{"formula": "Ca2CuZn", "sg": "P4/mmm", "xc": "r2SCAN", "reflectance at 450 nm [%]": 43, "reflectance at 550 nm [%]": 44, "reflectance at 633 nm [%]": 53, "reflectance at 650 nm [%]": 56}
{"formula": "RuAs4", "sg": "P-1, no. 2", "xc": "HSE06", "calculated E_g^dir [eV]": 1.43, "calculated band gap including spin-orbit coupling [eV]": 1.17}
{"formula": "SrZn5", "sg": "Pnma", "xc": "r2SCAN", "unscreened plasma energy of the conduction electrons [eV]": 3.78, "unscreened plasma energy (minimum over polarisation directions) [eV]": 3.65, "lowest volume plasmon energy E_p [eV]": 11.42, "−ε_1/ε_2 at 633 nm": 0.07, "solar absorptance α_s (opaque) [%]": 37, "visible light transmission (VLT) through a 10 nm film [%]": 17}
{"formula": "CsPbAcSe3", "sg": "P21/m", "xc": "r²SCAN+rVV10", "Ac 5f PDOS per atom integrated over occupied states": 0.5, "centroid of the occupied Ac 5f PDOS (E_VBM = 0) [eV]": -2.10, "Se 4p PDOS per atom integrated over occupied states": 4.7, "centroid of the occupied Se 4p PDOS (E_VBM = 0) [eV]": -1.26}